DFT results

Within r²SCAN+rVV10, the band of the twist of CH2 bonded to C and O (mixed with the rock of CH3 bonded to C; one mode per cell) at the reacting site after the step O-H* + SiMe3(OEt) → O-SiMe2(OEt)* + CH4 on hydroxylated (101) face of α-cristobalite SiO2 with 4.9 OH nm⁻² present as single silanols (simulation cell of 1.6 nm²) (remark: not checked against measurements; the product may have lower forms) is found to have an IR intensity per cell with the field normal to the surface of 0.0 km/mol.
Within DFT-PBEsol, the band of the O-H stretch of hydrogen-bonded OH bonded to two Al (the higher in wavenumber of 2 such; one mode per cell) at the reacting site after the step O-H* + SiPh(OMe)3 → O-SiPh(OMe)2* + MeOH on hydroxylated α-Al2O3(0001) (15.3 bridging OH/nm²) (simulation cell of 1.4 nm²) (remark: not checked against measurements; the product may have lower forms; rough, from few k-points) is found to have an IIR per cell (in-plane, x + y) of 75 km/mol.
Within r²SCAN+rVV10, the band of the C-N stretch of N bonded to C and Mo (mixed with the Mo-N stretch of N bonded to C and Mo; the 3rd highest in wavenumber of 3 such; 2 modes per cell) at the reacting site after the step Si-H* + Mo(NtBu)2(NMe2)2 → Si-Mo(NtBu)2(NMe2)* + HNMe2 on Si(100)-(2×1), with one H on each dimer atom (1.2 nm² cell) (remark: not checked against measurements; the product may have lower forms) is found to have an IR intensity per cell with the field normal to the surface of 0.2 km/mol.
The band of the antisymmetric Si-N stretch of N bonded to Hf and two Si (one mode per cell) at the reacting site after the step N-H* + HfI4 → N-HfI3* + HI on β-Si3N4(0001) with 6.0 NH2 and 6.0 NH per nm² (1.5 nm² cell) was studied in DFT-PBEsol (remark: not checked against measurements; the product may have lower forms; rough, from few k-points), where its IIR per cell (in-plane, x + y) equals 400 km/mol.
Within r²SCAN+rVV10, the band of the bend of CH bonded to two C and Pt (mixed with the C-C stretch of CH bonded to two C and Pt; the 4th highest in wavenumber of 6 such; one mode per cell) at the reacting site after the step Pt(MeCp)Me3 → C9H15Pt* + H* (Pt(MeCp)Me3 dissociates at a C-H bond of the ring's methyl) on Ir(111), with a quarter layer of O in fcc hollows (2×2) (simulation cell of 1.0 nm²) (remark: not checked against measurements; the product may have lower forms) is found to have an IR intensity per cell with the field normal to the surface of 0.0 km/mol.
The band of the symmetric C-H stretch of CH3 bonded to Si (one mode per cell) at the reacting site after the step SiMe3(NMe2) → SiMe3* + NMe2* on Mo(110) (clean) (simulation cell of 1.1 nm²) was studied in DFT-PBEsol (remark: not checked against measurements; the product may have lower forms), where its IR intensity per cell with the field normal to the surface equals 6.8 km/mol.
Within r²SCAN+rVV10, the band of the C-C stretch of CH bonded to two C (mixed with the bend of CH bonded to two C and Co; the 4th highest in wavenumber of 4 such; one mode per cell) at the reacting site after the step aniline → NHPh* + H* (aniline dissociates at a bond to H) on bare Co(0001) (0.8 nm² cell) (remark: not checked against measurements; the product may have lower forms) is found to have an IR intensity per cell with the field normal to the surface of 1.3 km/mol.
The band of the Mo-C stretch of C bonded to Mo and O (mixed with the skeletal bend at C bonded to Mo and O; the lower in wavenumber of 2 such; one mode per cell) at the reacting site after the step Mo(CO)6 → Mo(CO)5* + CO on hydroxylated (-111) surface of monoclinic HfO2 with 2.3 terminal OH/nm² and 2.3 bridging OH/nm² (simulation cell of 1.3 nm²) was studied in r²SCAN+rVV10 (remark: not checked against measurements; the product may have lower forms), where its IR intensity per cell with the field normal to the surface equals 0.4 km/mol.